First-principles data

Pb2HfZrS6 (Pmc21, No. 26) by PBE (remark: doubtful: it includes the strain energy of another functional's geometry) => energy of mixing from PbZrS3 and PbHfS3 in the Pnma structure 0.428 meV/atom